formula  case  method  remark  result
Te-substitutional O in freestanding ML 2H-WTe2  -  r2SCAN+rVV10  -  equilibrium charge state at midgap 0.00 e
CHCHCHCHC adsorbed on Al/Ir-terminated IrAl(110)  -  RPBE//rev-vdW-DF2  the same calculation in rev-vdW-DF2 missed its lab check  E_form using CH4 gas and H2 gas as references 7.67 eV
bare Mo(110)  reaction [C4H9S]* + Ru(EtCp)2 → EtCp* + [C4H9S]Ru(EtCp) (Ru(EtCp)2 = bis(ethylcyclopentadienyl)ruthenium) at a full inhibitor layer of butanethiol (bound by BuSH → C4H9S* + ½ H2; 5.9 per nm²), 1.54 nm² cell  rev-vdW-DF2//r2SCAN+rVV10  not checked against measurements; a structure isn't fully relaxed; an inhibitor lifts off the surface, over an unknown barrier; from a constrained structure, not a true saddle  ΔE‡ relative to the separated reactants 8.79 eV; barrier height measured from the adsorbed state 9.23 eV
H-loss channel forming NbH⁻ in DEA to gaseous NbH2  -  ωB97M-V//ωB97X-D3(BJ)  not checked against measurements; a ground state's spin is unsure  thermodynamic threshold energy at 0 K 2.04 eV
tetragonal PbTiO3  Na(Ti) center  HSE06  the host's gap is unsure  E(-1/-3) - E_VBM 0.37 eV; E_CBM - E(-1/-3) 2.78 eV
gaseous Y(EtCp)3⁺  doublet, cation of: tris(ethylcyclopentadienyl)yttrium  ωB97X-D3(BJ)  -  charge on the Y atom from Hirshfeld population analysis (HPA) 0.49 e; least positive Hirshfeld charge on one ethylcyclopentadienyl ligand 0.07 e; most positive Hirshfeld charge on one ethylcyclopentadienyl ligand 0.35 e; Hirshfeld spin population on the Y atom -0.01; lowest Hirshfeld spin population on one ethylcyclopentadienyl ligand 0.14; highest Hirshfeld spin population on one ethylcyclopentadienyl ligand 0.71
F-loss channel forming SnH⁻ in DEA to gaseous SnHF  -  ωB97M-V//ωB97X-D3(BJ)  not checked against measurements  thermodynamic threshold energy at 0 K 3.84 eV
amorphous Si3N4 with 4.3×10¹⁴ cm⁻² NH2 and 4.3×10¹⁴ cm⁻² NH  reaction N-H* + Hf(MeCp)2Me2 → N-Hf(MeCp)2Me* + CH4 (Hf(MeCp)2Me2 = dimethylbis(methylcyclopentadienyl)hafnium) at a full inhibitor layer of acetic acid (bound by AcOH + NH2* → C2H3O2* + NH3; 4.3 per nm²), 1.16 nm² cell  HSE06-D3(BJ)//r2SCAN+rVV10  not checked against measurements; a spectator ligand has slipped on or left its metal; its edge-sharing tetrahedra may be unusually reactive; one patch of a glass that a learned potential made; the slab has a lower form  reaction energy from the separated reactants to the adsorbed products 0.47 eV; reaction energy including product desorption, relative to the separated reactants 0.18 eV
pair of neutral S and Bi atoms in vacuum  lowest electronic state found, classical scattering by the repulsive part of the potential, by centre-of-mass energy  scalar-relativistic r2SCAN  not checked against measurements  momentum-transfer cross section at 100 eV 4.67 Å²; momentum-transfer cross section at 300 eV 2.83 Å²; momentum-transfer cross section at 1000 eV 1.51 Å²; momentum-transfer cross section at 3000 eV 0.762 Å²
the aqueous cleavage of the Si-F bond of Si(OH)3-F by water (helped by HF)  3 further explicit waters, etchant at 1 mol/L, associative path  LC-ωPBE-D3(BJ)/SMD//B3LYP-D4  this method missed its lab check  Gibbs energy change ΔG for forming the prereaction complex from the separated reactants at 25 °C 21.3 kJ/mol; ΔG_TS1 vs. isolated reactants (Si–O bond making plus 3 H transfers, T = 25 °C) 56.9 kJ/mol; G_rel of the intermediate (adduct, 25 °C, separated reactants as reference) 50.9 kJ/mol; free energy of the second transition state (Si–F bond breaking and hydrogen transfer) with respect to the isolated reactants at 25 °C 76.3 kJ/mol; relative free energy of the product complex (PC) at 25 °C, with the sum of the isolated reactants set to zero 37.4 kJ/mol
MgF2(110)  reaction Mg(DME)* + 2 F* → Mg vacancy + MgF2(DME)(g) (DME = 1,2-dimethoxyethane) at a top Mg atom (originally bonded to 5 F), 1.58 nm² cell  r2SCAN+rVV10  not checked against measurements  etch product desorption energy 6.51 eV
amorphous In-Ga-O with In:Ga = 1:2  Ga atom (bonded to 5 O and 1 H; to 5 O without the defect; 2.08 Å from the defect) at interstitial H (charge -1; as H on metal; nearest metals Ga at 1.5 Å, Ga at 2.1 Å, In at 2.8 Å, Ga at 2.8 Å and In at 2.9 Å)  r2SCAN  such values missed their lab check; a learned potential made the glass; usually not the lowest form at this charge  ⁷¹Ga NMR quadrupolar coupling parameter C_Q 19.8 MHz; asymmetry ηQ of the quadrupole coupling tensor 0.31
amorphous phase of SiO2  reaction Si-O + HF → Si-F + H-O of one molecule with one Si-O bond, at one 1.65 Å bond picked for a low product, with the attacked Si bonded to 4 O, and the leaving O to 2 Si at an angle of 157° to the bond  r2SCAN+rVV10  this method missed its lab check on reaction energies; a learned potential made the glass  E(product) − E(empty glass) − E(free molecule) -1.20 eV
amorphous InGaZnO4 of low density (5.24 g/cm³)  Ga atom (bonded to 4 O; 3.75 Å from the defect) at interstitial H (charge +1; as a hydroxyl; nearest metals In at 2.6 Å, In at 2.7 Å, Ga at 3.0 Å, Ga at 3.1 Å and Zn at 3.1 Å)  HSE06 on r2SCAN geometries  such values missed their lab check; a learned potential made the glass  ⁷¹Ga NMR quadrupolar coupling parameter C_Q 19.4 MHz
the reaction cyclo[C(C)CHCHCHCH]* + O* → cyclo[C(C)CCHCHCH]* + OH* on Rh(211)  -  non-spin-polarized r2SCAN+rVV10//rev-vdW-DF2 in VASP  the same calculation in rev-vdW-DF2 missed its lab check; these minima needn't be the lowest  forward barrier height from the neighbouring reactant-side minimum to the transition state 1.055 eV; ETS − E(local minimum just after the TS) 0.535 eV
interstitial H near the interface of HfO2/SiO2 on Si(001)  6.5 Å into the Si from interface 1, the upper (001) face of Si against SiO2, bonded to 2 Si at charge +1, bonded to 1 Si at charge -1  TASK  one site in one model; its depth differs with its charge; the same calculation in HSE06 missed its lab check  U_eff = E(q+1) + E(q−1) − 2E(q) at q = 0 -0.09 eV